When TiSn (Pnma) is calculated with DFT-r2SCAN, the reflection dip wavelength λ_dip is 410 nm and the R at the reflectance dip is 40 %.
We ran r2SCAN+rVV10 on Sr2AgN (R-3m) and found that its principal EFG component V_zz at the Sr site is 1.88 ×10²¹ V/m², its Sr quadrupolar asymmetry parameter η_Q is 0.00, its Sr NQCC (absolute value) is 13.9 MHz, its highest pure quadrupole resonance frequency of strontium is 2.31 MHz, its principal EFG component V_zz at the Ag site is 6.98 ×10²¹ V/m² and its Ag quadrupolar asymmetry parameter η_Q is 0.00.